Simulation summary

According to hybrid DFT (HSE06), IrGeP (Pmn21) has a volume of 15.7 Å³/atom.
According to DFT (r2SCAN), K4Pd2Te3Se (Cm) has a volume of 32.3 Å³/atom.
According to DFT (PBEsol), Ni2Sc2Si (Immm) has a volume of 15.0 Å³/atom.
According to DFT (PBEsol), ScGe (P21/m) has a volume of 18.6 Å³/atom.
According to DFT (r2SCAN), Ga2Hf6N (Fm-3m) has a volume of 18.2 Å³/atom.
At the optPBE-vdW level, ordered Hg0.2Zn0.8S0.2Te0.8 (F222) shows a volume of 29.2 Å³/atom.
According to rVV10, Sn2NbS4Se2 (C2/m) has a volume of 24.1 Å³/atom.
At the MACE-MPA-0 (machine-learned potential) level, La2PdO2 (I4/mmm) shows a volume of 20.6 Å³/atom.